BiYZr2 [Cmcm] by r2SCAN meta-GGA → ω_max(Γ) without LO-TO splitting 214 cm-1, min. optical phonon freq. 55 cm-1, root mean square phonon frequency ω_rms 136 cm-1
BeP2Sn [I-42d] by r2SCAN meta-GGA → calculated Eg 1.22 eV